Calculated properties

Within r²SCAN+rVV10, the reaction O-[C5H10F3Si]* + Ru(EtCp)2 → O-Ru(EtCp)* + [C5H10F3Si]EtCp (Ru(EtCp)2 = bis(ethylcyclopentadienyl)ruthenium) at a full inhibitor layer of (dimethylamino)dimethyl(3,3,3-trifluoropropyl)silane (bound by SiMe2(C2H4CF3)(NMe2) + H* → SiC5H10F3* + C2H7N; 2.1 per nm²), less one molecule per cell, on a-SiO₂ with a surface OH coverage of 4.1 per nm² (1.45 nm² cell) (remark: an unconfirmed saddle; one patch of a glass that a learned potential made; the slab has a lower form) is found to have a reacting Si-C distance at the transition state of 1.94 Å, a reacting Ru-O distance at the transition state of 2.74 Å, a reacting Si-O distance at the transition state of 2.32 Å, a reacting Ru-C distance at the transition state (shortest of 5) of 2.17 Å and a reacting Ru-C distance at the transition state (longest of 5) of 2.60 Å.

Within r²SCAN+rVV10, the reaction O-[C3H9Si]* + ZnEt2 → O-ZnEt* + [C3H9Si]Et (ZnEt2 = diethylzinc) at a full inhibitor layer of (dimethylamino)trimethylsilane (bound by SiMe3(NMe2) + H* → SiC3H9* + C2H7N; 2.5 per nm²), less one molecule per cell, on amorphous HfO2 with 6.7 OH per nm² (1.19 nm² cell) (remark: one patch of a glass that a learned potential made) is found to have a reacting Si-C distance at the transition state of 2.45 Å, a reacting Zn-O distance at the transition state of 2.04 Å, a reacting Si-O distance at the transition state of 1.80 Å and a reacting Zn-C distance at the transition state of 2.12 Å.